Computed values

O in an interstitial position (Oᵢ) in gallium(III) nitride (q = -1, S = 1/2, approximate Cs symmetry) was studied in HSE06 (remark: this charge is never the stable one), where its net spin on all the Ga atoms equals -0.01 electrons, its net spin on all the N atoms equals 0.74 electrons and its net spin on all the O atoms equals 0.27 electrons.